First-principles data

DFT-PBEsol predicts that CrAg3 [I4/mmm] has a formation energy of 0.31 eV/atom.